DFT results

At the DFT-PBEsol level, a Nb<sub>5</sub>Te<sub>4</sub>(101) slab (space group I4/m, tetragonal) (film thickness 10.3 Å) shows a vacuum work function of 4.0 eV.